Q: What does LDA give for In2TeS (Fdd2) (remark: doubtful: it includes the strain energy of another functional's geometry)?
A: The energy relative to the Pmn21 order is -10.72 meV/atom.

Q: What does GGA-PBE give for monoclinic Cu₃PS₄ (copper thiophosphate) (Pm) (remark: doubtful: it includes the strain energy of another functional's geometry)?
A: The energy relative to the Pmn21 order is 99.35 meV/atom.

Task: estimate the GGA-PBE result for monoclinic MnFeP₂ (Cm) (remark: doubtful: it includes the strain energy of another functional's geometry).
Answer: energy relative to the Pmn21 order 7.259 meV/atom

Q: What does r2SCAN+rVV10 give for SnGeS2 (P1) (remark: doubtful: it includes the strain energy of another functional's geometry)?
A: The energy relative to the Pmn21 order is -4.186 meV/atom.

Task: estimate the PW91 result for monoclinic Ge₂SSe (P2₁/m) (remark: doubtful: it includes the strain energy of another functional's geometry).
Answer: energy relative to the Pmn21 order -0.516 meV/atom

Task: estimate the PET-OMat-S (machine-learned potential) result for monoclinic Sn₂SSe (P2₁/c) (remark: doubtful: it includes the strain energy of another functional's geometry).
Answer: energy relative to the Pmn21 order -1.084 meV/atom

Task: estimate the GGA-PBE result for Zn3WN4 (Pmc21) (remark: doubtful: it includes the strain energy of another functional's geometry).
Answer: energy relative to the Pmn21 order 141.7 meV/atom

Q: What does WC give for orthorhombic Ga₃PAs₂ (Imm2)?
A: The energy relative to the Pmn21 order is -1.567 meV/atom.

Task: estimate the GGA-PBEsol result for orthorhombic YTaO₄ (yttrium tantalate) (Pmma).
Answer: energy relative to the Pmn21 order 162.1 meV/atom

Task: estimate the GGA-PBEsol result for orthorhombic SnSiO₄ (Cmmm) (Pm chemical order, 67% hetero-pairs).
Answer: energy relative to the Pmn21 order -9.664 meV/atom

Q: What does r2SCAN+D4 give for triclinic MgZnO₂ (P1) (Cm chemical order, 58% hetero-pairs) (remark: doubtful: it includes the strain energy of another functional's geometry)?
A: The energy relative to the Pmn21 order is -10.44 meV/atom.

Task: estimate the HSE result for orthorhombic InGaAs₂ (Fdd2) (remark: doubtful: it includes the strain energy of another functional's geometry).
Answer: energy relative to the Pmn21 order -7.788 meV/atom

Q: What does GGA-PBEsol give for InGaP2 (Fdd2)?
A: The energy relative to the Pmn21 order is -7.955 meV/atom.

Task: estimate the GGA-PBE result for monoclinic GaAlAs₂ (Cm) (Cm site ordering).
Answer: energy relative to the Pmn21 order 0.046 meV/atom

Task: estimate the revTPSS result for GeSiO4 (C2/m) (remark: doubtful: it includes the strain energy of another functional's geometry).
Answer: energy relative to the Pmn21 order -0.674 meV/atom

Q: What does LDA give for monoclinic LiGaS₂ (lithium thiogallate) (Cm) (remark: doubtful: it includes the strain energy of another functional's geometry)?
A: The energy relative to the Pmn21 order is 27.96 meV/atom.

Task: estimate the GGA-PBEsol result for Al3P2As (Pmm2) (remark: doubtful: it includes the strain energy of another functional's geometry).
Answer: energy relative to the Pmn21 order 0.594 meV/atom

Task: estimate the WC result for monoclinic Zn₃MoN₄ (Pm).
Answer: energy relative to the Pmn21 order 162.8 meV/atom

Q: What does HSE give for monoclinic W₂S₃Se (Cm) (remark: doubtful: it includes the strain energy of another functional's geometry)?
A: The energy relative to the Pmn21 order is 6.026 meV/atom.

Q: What does SevenNet-0 (machine-learned potential) give for MgZn3O4 (Pmc21) (Pmc21 order with 33% unlike pairs)?
A: The energy relative to the Pmn21 order is 0.809 meV/atom.

Q: What does PET-OMat-S+D3(BJ) (machine-learned potential) give for monoclinic W₂SSe₃ (P2₁/m)?
A: The energy relative to the Pmn21 order is -0.414 meV/atom.